Computed values

formula	case	theory	remark	result
amorphous InGaZnO_x (In/Ga/Zn molar ratio 4/1/1)	O atom (bonded to 3 In and 1 Zn; 2.54 Å from the defect) at an O vacancy (charge 0; the missing O was bonded to 4 In; nearest metals In at 1.6 Å, In at 2.0 Å, In at 2.2 Å, In at 2.6 Å and Ga at 3.7 Å)	DFT-r2SCAN	such values missed their lab check; a learned potential made the glass; it may ionize in a larger cell	oxygen-17 quadrupolar coupling C_Q -1.90 MHz; quadrupolar asymmetry 0.59
amorphous InGaZnO_x (In/Ga/Zn molar ratio 1/3/2)	O atom (bonded to 3 Ga; 2.73 Å from the defect) at an O vacancy holding one H (charge -1; as H on metal; the missing O was bonded to 1 In, 1 Ga and 1 Zn; nearest metals Zn at 1.8 Å, In at 2.3 Å, Ga at 2.8 Å, Zn at 3.2 Å and Ga at 3.5 Å)	LAK on r2SCAN geometries	such values missed their lab check; a learned potential made the glass; metals trap two of the electrons, and in HSE06 such forms are almost never as stable as charge +1; includes a lasting rearrangement of the glass	oxygen-17 quadrupolar coupling C_Q 5.55 MHz
amorphous In-Ga oxide (In:Ga = 3:1)	O atom (bonded to 2 In and 1 Ga; to 3 In and 1 Ga without the defect; 1.93 Å from the defect) at an O vacancy (charge +2; the missing O was bonded to 3 In and 1 Ga; nearest metals Ga at 1.9 Å, In at 2.3 Å, In at 2.5 Å, In at 2.5 Å and In at 3.4 Å)	HSE06 on r2SCAN geometries	such values missed their lab check; a learned potential made the glass; includes a lasting rearrangement of the glass	oxygen-17 quadrupolar coupling C_Q -4.24 MHz
amorphous indium zinc oxide with an atomic In:Zn ratio of 5:1	O atom (neighbours In at 2.14 Å (which has 5 O), In at 2.18 Å (5 O), In at 2.28 Å (6 O), In at 2.33 Å (6 O); 2.43 Å from the defect) at interstitial H (charge -1; as H on metal; nearest metals In at 1.9 Å, In at 1.9 Å, In at 2.1 Å, In at 3.0 Å and In at 3.2 Å)	HSE06 on r2SCAN geometries	such values missed their lab check; a learned potential made the glass; usually not the lowest form at this charge	oxygen-17 quadrupolar coupling C_Q 2.54 MHz; quadrupolar asymmetry 0.30
amorphous InGaZnO_x (In/Ga/Zn molar ratio 4/2/3)	O atom (bonded to 1 In, 2 Ga and 1 Zn; 3.23 Å from the defect) at an O vacancy (charge +2; the missing O was bonded to 2 In and 1 Ga; nearest metals In at 2.3 Å, In at 2.3 Å, Ga at 2.4 Å, Zn at 2.6 Å and Zn at 3.4 Å)	HSE06 on r2SCAN geometries	such values missed their lab check; a learned potential made the glass; the sign means little, as η is near 1	oxygen-17 quadrupolar coupling C_Q -2.04 MHz
amorphous InGaZnO4 of low density (5.24 g/cm³)	O atom (bonded to 1 In and 2 Ga at 1.89 to 2.10 Å), defect-free, quenched sample 7	LAK on r2SCAN geometries	such values missed their lab check; a learned potential made the glass	oxygen-17 quadrupolar coupling C_Q 5.34 MHz
amorphous indium gallium oxide with an atomic In:Ga ratio of 1:2	O atom (bonded to 3 Ga; 3.04 Å from the defect) at an O vacancy (charge +2; the missing O was bonded to 1 In and 2 Ga; nearest metals Ga at 1.7 Å, Ga at 1.9 Å, In at 2.2 Å, In at 3.2 Å and Ga at 3.5 Å)	DFT-r2SCAN	such values missed their lab check; a learned potential made the glass	oxygen-17 quadrupolar coupling C_Q 5.64 MHz; quadrupolar asymmetry 0.29
amorphous InGaZnO_x (In/Ga/Zn molar ratio 10/1/1)	O atom (bonded to 2 In and 1 Ga; 3.70 Å from the defect) at an O vacancy (charge 0; the missing O was bonded to 3 In; nearest metals In at 1.9 Å, In at 2.0 Å, In at 2.3 Å, In at 3.5 Å and In at 3.8 Å)	LAK on r2SCAN geometries	such values missed their lab check; a learned potential made the glass; it may ionize in a larger cell	oxygen-17 quadrupolar coupling C_Q 4.99 MHz
amorphous InGaZnO_x (In/Ga/Zn molar ratio 3/1/1)	O atom (bonded to 3 In; 3.39 Å from the defect) at an O vacancy (charge +2; the missing O was bonded to 3 In; nearest metals In at 2.1 Å, In at 2.2 Å, In at 2.3 Å, In at 3.2 Å and In at 3.3 Å)	DFT-r2SCAN	such values missed their lab check; a learned potential made the glass	oxygen-17 quadrupolar coupling C_Q 5.79 MHz; quadrupolar asymmetry 0.36
amorphous InGaZnO_x (In/Ga/Zn molar ratio 2/1/3)	O atom (bonded to 2 In and 2 Zn; 2.77 Å from the defect) at an O vacancy (charge 0; the missing O was bonded to 2 In and 1 Zn; nearest metals Zn at 1.7 Å, In at 1.9 Å, In at 2.1 Å, In at 3.3 Å and Zn at 3.5 Å)	LAK on r2SCAN geometries	such values missed their lab check; a learned potential made the glass; it may ionize in a larger cell	oxygen-17 quadrupolar coupling C_Q -2.05 MHz
amorphous InGaZnO_x (In/Ga/Zn molar ratio 1/1/4)	O atom (bonded to 1 In, 1 Ga and 2 Zn; 2.85 Å from the defect) at an O vacancy holding one H (charge +1; as H on metal; the missing O was bonded to 1 Ga and 2 Zn; nearest metals Ga at 1.7 Å, Zn at 1.9 Å, Zn at 2.9 Å, Ga at 3.4 Å and Zn at 3.4 Å)	DFT-r2SCAN	such values missed their lab check; a learned potential made the glass	oxygen-17 quadrupolar coupling C_Q 1.46 MHz; quadrupolar asymmetry 0.87
amorphous In-Ga-Zn oxide (In:Ga:Zn = 3:1:2)	O atom (bonded to 2 In and 1 Ga; 2.95 Å from the defect) at an O vacancy (charge +2; the missing O was bonded to 4 In; nearest metals In at 2.0 Å, In at 2.3 Å, In at 2.4 Å, In at 2.4 Å and Ga at 3.3 Å)	DFT-r2SCAN	such values missed their lab check; a learned potential made the glass; includes a lasting rearrangement of the glass	oxygen-17 quadrupolar coupling C_Q 6.20 MHz; quadrupolar asymmetry 0.17
amorphous indium zinc oxide with an atomic In:Zn ratio of 1:1	O atom (bonded to 1 In and 3 Zn; 3.38 Å from the defect) at an O vacancy (charge +2; the missing O was bonded to 1 In and 3 Zn; nearest metals Zn at 2.0 Å, Zn at 2.2 Å, Zn at 2.5 Å, In at 2.6 Å and Zn at 3.4 Å)	LAK on r2SCAN geometries	such values missed their lab check; a learned potential made the glass	oxygen-17 quadrupolar coupling C_Q 2.40 MHz
amorphous InGaZnO_x (In/Ga/Zn molar ratio 2/1/1)	O atom (bonded to 3 In and 1 Ga; to 2 In and 1 Ga without the defect; 3.37 Å from the defect) at an O vacancy holding one H (charge -1; as H on metal; the missing O was bonded to 1 In, 1 Ga and 1 Zn; nearest metals In at 2.2 Å, In at 2.6 Å, Ga at 3.3 Å, Zn at 3.6 Å and Ga at 3.8 Å)	DFT-r2SCAN	such values missed their lab check; a learned potential made the glass; it may ionize in a larger cell; metals trap two of the electrons, and in HSE06 such forms are almost never as stable as charge +1; includes a lasting rearrangement of the glass	oxygen-17 quadrupolar coupling C_Q -3.34 MHz; quadrupolar asymmetry 0.75
amorphous indium gallium oxide with an atomic In:Ga ratio of 2:1	O atom (neighbours Ga at 1.87 Å (which has 4 O), Ga at 1.88 Å (4 O), In at 2.15 Å (5 O); 1.97 Å from the defect) at an O vacancy (charge 0; the missing O was bonded to 3 In and 1 Ga; nearest metals In at 1.7 Å, In at 2.0 Å, Ga at 2.2 Å, In at 2.7 Å and Ga at 3.3 Å)	LAK on r2SCAN geometries	such values missed their lab check; a learned potential made the glass; includes a lasting rearrangement of the glass	oxygen-17 quadrupolar coupling C_Q 5.04 MHz; quadrupolar asymmetry 0.28
amorphous InGaZnO_x (In/Ga/Zn molar ratio 5/1/3)	O atom (bonded to 3 In at 2.06 to 2.13 Å), defect-free quenched configuration #2	r2SCAN with semicore states	such values missed their lab check; a learned potential made the glass	oxygen-17 quadrupolar coupling C_Q 6.33 MHz
amorphous In-Ga oxide (In:Ga = 1:1)	O atom (bonded to 4 In; 3.89 Å from the defect) at interstitial H (charge -1; as H on metal; nearest metals Ga at 1.6 Å, In at 1.8 Å, Ga at 3.3 Å, In at 3.3 Å and In at 3.5 Å)	HSE06 on r2SCAN geometries	such values missed their lab check; a learned potential made the glass; usually not the lowest form at this charge; includes a lasting rearrangement of the glass	oxygen-17 quadrupolar coupling C_Q -3.03 MHz
amorphous indium gallium oxide with an atomic In:Ga ratio of 1:5	O atom (bonded to 3 Ga at 1.86 to 1.95 Å), defect-free quenched configuration #1	HSE06 on r2SCAN geometries	such values missed their lab check; a learned potential made the glass	oxygen-17 quadrupolar coupling C_Q 6.29 MHz
amorphous InGaZnO_x (In/Ga/Zn molar ratio 5/1/6)	O atom (bonded to 1 Ga and 3 Zn at 1.86 to 2.14 Å), defect-free quenched configuration #3	DFT-r2SCAN	such values missed their lab check; a learned potential made the glass	oxygen-17 quadrupolar coupling C_Q -3.48 MHz; quadrupolar asymmetry 0.22
amorphous InGaZnO_x (In/Ga/Zn molar ratio 1/3/6)	O atom (bonded to 1 Ga and 3 Zn at 1.83 to 2.48 Å), defect-free quenched configuration #1	HSE06 on r2SCAN geometries	such values missed their lab check; a learned potential made the glass	oxygen-17 quadrupolar coupling C_Q 3.92 MHz
amorphous indium zinc oxide with an atomic In:Zn ratio of 2:1	O atom (bonded to 3 In and 1 Zn; 3.46 Å from the defect) at interstitial H (charge +1; as a hydroxyl; nearest metals In at 2.4 Å, In at 2.7 Å, In at 2.8 Å, In at 2.9 Å and In at 3.3 Å)	LAK on r2SCAN geometries	such values missed their lab check; a learned potential made the glass	oxygen-17 quadrupolar coupling C_Q -1.47 MHz
amorphous InGaZnO_x (In/Ga/Zn molar ratio 2/2/1)	O atom (bonded to 2 In and 1 Ga at 1.85 to 2.14 Å), defect-free quenched configuration #7	LAK on r2SCAN geometries	such values missed their lab check; a learned potential made the glass	oxygen-17 quadrupolar coupling C_Q 5.78 MHz
amorphous InGaZnO_x (In/Ga/Zn molar ratio 2/3/1)	O atom (bonded to 3 Ga; 3.87 Å from the defect) at interstitial H (charge +1; as a hydroxyl; nearest metals Ga at 2.4 Å, Ga at 2.7 Å, In at 2.7 Å, Zn at 2.8 Å and Ga at 2.9 Å)	HSE06 on r2SCAN geometries	such values missed their lab check; a learned potential made the glass	oxygen-17 quadrupolar coupling C_Q 5.21 MHz
amorphous InGaZnO_x (In/Ga/Zn molar ratio 1/2/1)	O atom (bonded to 1 Ga and 2 Zn at 1.83 to 1.98 Å), defect-free quenched configuration #3	r2SCAN with semicore states	such values missed their lab check; a learned potential made the glass	oxygen-17 quadrupolar coupling C_Q -3.13 MHz
amorphous In2O3	O atom (bonded to 4 In at 2.18 to 2.33 Å) (the higher in coupling of 2 such), defect-free, quenched sample 1	HSE06 on r2SCAN geometries	such values missed their lab check; a learned potential made the glass	oxygen-17 quadrupolar coupling C_Q -1.32 MHz
amorphous InGaZnO_x (In/Ga/Zn molar ratio 1/1/2)	O atom (bonded to 2 In and 2 Zn; 3.69 Å from the defect) at interstitial H (charge +1; as a hydroxyl; nearest metals Zn at 2.3 Å, In at 2.6 Å, In at 2.8 Å, Ga at 2.8 Å and Zn at 3.3 Å)	HSE06 on r2SCAN geometries	such values missed their lab check; a learned potential made the glass; the sign means little, as η is near 1	oxygen-17 quadrupolar coupling C_Q 1.96 MHz
amorphous indium zinc oxide with an atomic In:Zn ratio of 1:2	O atom (bonded to 1 In and 3 Zn; 3.38 Å from the defect) at an O vacancy (charge +2; the missing O was bonded to 3 In and 1 Zn; nearest metals In at 2.3 Å, Zn at 2.5 Å, In at 2.7 Å, In at 3.2 Å and In at 3.3 Å)	HSE06 on r2SCAN geometries	such values missed their lab check; a learned potential made the glass	oxygen-17 quadrupolar coupling C_Q -1.95 MHz
amorphous InGaZnO_x (In/Ga/Zn molar ratio 1/4/1)	O atom (bonded to 2 Ga and 1 Zn; 2.36 Å from the defect) at an O vacancy holding one H (charge -1; as H on metal; the missing O was bonded to 3 Ga; nearest metals Ga at 1.5 Å, Ga at 1.6 Å, Ga at 2.1 Å, Ga at 2.7 Å and Ga at 3.4 Å)	DFT-r2SCAN	such values missed their lab check; a learned potential made the glass; metals trap two of the electrons, and in HSE06 such forms are almost never as stable as charge +1	oxygen-17 quadrupolar coupling C_Q 4.95 MHz; quadrupolar asymmetry 0.46
amorphous gallium zinc oxide with an atomic Ga:Zn ratio of 1:5	O atom (bonded to 4 Zn at 1.97 to 2.09 Å), defect-free quenched configuration #1	LAK on r2SCAN geometries	such values missed their lab check; a learned potential made the glass	oxygen-17 quadrupolar coupling C_Q 1.35 MHz